First-principles data

KTiPSe₅ in P1̄, neutral P-on-Se antisite (P_Se) (site 4 of 4), 32-atom cell, from the pure elements / WC (remark: doubtful: it includes the strain energy of another functional's geometry) / defect formation enthalpy ΔH_f 1.69 eV